First-principles data

formula, symmetry, system, theory, remark, result
solid Zr(hmds)2(NMe2)Cl, -, "molecular solid, P21/c, 8 f.u. per primitive cell", r²SCAN+rVV10//rev-vdW-DF2, the same calculation in rev-vdW-DF2 missed its lab check on differences between like compounds, "static energy of sublimation ΔE_sub, phonons and molecular vibrations excluded 132.6 kJ mol⁻¹; sublimation enthalpy at 298 K from the static energy with a −2RT correction 127.7 kJ mol⁻¹"
GeO2/Ge(001) interface, -, mean line of the regular Ge atoms inside the Ge in a stack, r²SCAN ΔSCF on HSE06 geometries, one small model of the interface, "difference of the Ge 2p binding energy from that of gaseous GeH4 (the solid's counted from the valence band maximum of Ge, and the gas's from the vacuum level) -7.45 eV"
clean 2×1-reconstructed Si(001) surface, -, "band of the bend of CH bonded to three Si (mixed with the scissor of AsH2 bonded to Si; 3 modes per cell) at the reacting site after the step AsH3(g) → AsH2* + H* (at the two atoms of one dimer (bare Si and bare C)), lateral cell size 2.4 nm²", DFT-PBEsol, not checked against measurements; the product may have lower forms, IR band intensity per simulation cell (electric field along the surface normal) 1.8 km/mol
rock-salt lead selenide, #225, point defect Ti_i, r²SCAN+rVV10 with HSE06 band edges, a lower state may be missing; a further charge may be stable; this method missed its lab check, upper limit of the stable charge-state range 4 e; lower end of the stable charge-state range 1 e
niobium carbide (NbC), #225, "point defect N_i, lowest-energy site, N referenced to NH3 with H2 as by-product", PBEsol on rescaled r²SCAN geometries, "not checked against measurements; the defect's cell may have distorted, which slightly raises its energy", dissolution energy neglecting zero-point vibrations 4.77 eV; solution energy with zero-point vibrational energy (ZPVE) evaluated at the r2SCAN level 4.34 eV
the reaction CH2NH2* → CHNH2* + H* on Al/Ru-terminated RuAl(110), -, -, optB88-vdW//rev-vdW-DF2, the same calculation in rev-vdW-DF2 missed its lab check, activation energy from the adsorbed reactant 0.41 eV
pristine bixbyite Y2O3(111) surface, -, "reaction Y* + 3 CH3OH(g) → Y vacancy holding 3 H + Y(OCH3)3(g) at a top Y atom (originally bonded to 5 O), lateral cell area of 1.94 nm²", HSE06-D3(BJ)//r²SCAN+rVV10, r2SCAN+rVV10 missed its lab check on which materials etch, "overall reaction energy, normalized per atom removed 1.57 eV"
baddeleyite-type hafnium oxide, -, "point defect Re_Hf, charge +2, spin 1/2, about C1 symmetry, nucleus: Hf with 7 O at 2.02 to 2.26 Å, 3.33 Å from the atom with the most spin", PBEsol on HSE06 geometries, hardly checked against measurements for such a metal; the isotropic part lacks core polarization, ¹⁷⁷Hf Fermi contact hyperfine interaction 10.4 MHz; ¹⁷⁷Hf dipolar HFC A_dip (A∥ = A_iso + 2A_dip) 0.79 MHz
magnesium oxide (MgO), #225, "point defect Ni_Mg, charge +1, spin 1/2, about D4h symmetry, nucleus: O with 1 Ni at 1.95 Å and 5 Mg at 2.11 to 2.31 Å, 1.95 Å from the atom with the most spin, mean of 4 alike", PBEsol on HSE06 geometries, -, isotropic hyperfine interaction with the oxygen-17 nucleus -9.46 MHz; electron–nuclear dipolar coupling constant T for ¹⁷O (A∥ = A_iso + 2T) -1.58 MHz; ¹⁷O quadrupolar coupling constant C_Q -5.67 MHz; local spin population from Voronoi analysis 0.002 electrons
gas-phase dissociative ionization e⁻ + Te(NH2)(NEt2) → Te(NEt2) + NH2⁺ + 2 e⁻, -, -, B2GP-PLYP-D3(BJ)//ωB97X-D3(BJ), not checked against measurements, thermodynamic threshold energy at 0 K 13.19 eV
non-crystalline In–Ga–Zn oxide with [In]:[Ga]:[Zn] = 1:1:2, -, "O atom (bonded to 2 Ga and 2 Zn; 3.53 Å from the defect) at an O vacancy with one H 4.8 Å away (charge -1; as H on metal; the missing O was bonded to 1 In and 2 Zn; the metals nearest to the vacant site are In at 1.4 Å, Zn at 2.0 Å, Zn at 2.5 Å, Zn at 3.1 Å and Zn at 3.3 Å)", DFT-r2SCAN, "not checked against measurements; a learned potential made the glass; metals trap two of the electrons, and in HSE06 such forms are almost never as stable as charge +1; without the cell's charged background, about 0.2 eV higher per unit of positive charge; with the core hole its sign may differ", initial-state chemical shift of the O 1s binding energy from its mean in the defect-free film 0.37 eV; initial-state O 1s core-level shift (CLS) from the same atom's binding energy in the pristine structure -0.06 eV
gaseous AlF2Cl, -, name: chlorodifluoroaluminium, G0W0@ωB97X-D3(BJ)//ωB97X-D3(BJ), not checked against measurements, "ionization energy of occupied level 8, counted from the highest, degenerate levels grouped 25.9 eV; ionization energy of occupied level 9, counted from the highest, degenerate levels grouped 37.0 eV"
a shorted capacitor of polar (Pca21) Hf0.5Zr0.5O2 (001) between Mo(110) electrodes, -, "8 cation planes thick, ordered alloy, bcc Mo strained to fit the film, abrupt single-domain model, polarization counted from cubic fluorite, with Hf in place of all the outermost cations at its top interface, polarized toward the top interface", TASK on r²SCAN+rVV10 geometries, not checked against measurements, out-of-plane electric field in the film (negative when opposite to the polarization) -0.2 MV/cm
AlH2Cp adsorbed on Al/Cu-terminated θ-CuAl2(101), -, -, optB88-vdW//rev-vdW-DF2, the same calculation in rev-vdW-DF2 missed its lab check, "formation energy (against AlH2Cp(g)) -1.54 eV; formation energy with Al(s), CH4(g) and H2(g) as reference states 4.87 eV"
amorphous In-Ga-Zn oxide (In:Ga:Zn = 2:1:3), -, "Zn atom (bonded to 4 O; 3.82 Å from the defect) at an O vacancy holding one H (charge +1; as H on metal; the missing O was bonded to 3 In; nearest metals In at 2.1 Å, In at 2.2 Å, In at 2.6 Å, Ga at 2.7 Å and Ga at 3.2 Å)", LAK on r²SCAN geometries, such values missed their lab check; a learned potential made the glass, C_Q(⁶⁷Zn) -17.1 MHz
near-surface diffusion of F deeper into Ni/Si-terminated NiSi(111), -, "axes b < a < c, the most weakly bound atom of an adsorbed layer of 5.2 F atoms/nm² (4 per cell), with the others left on the surface, from its most stable site up to 2.15 Å deep to that 2.15 to 4.3 Å deep", r²SCAN+rVV10 + harmonic transition-state theory on rescaled rev-vdW-DF2 geometries and vibrations, "not checked against measurements; metastable, as a structure with another adatom moved lies lower", log10 k (k in s⁻¹) at 200 °C 7.7; log10 k (k in s⁻¹) at 300 °C 8.6; log10 k (k in s⁻¹) at 400 °C 9.3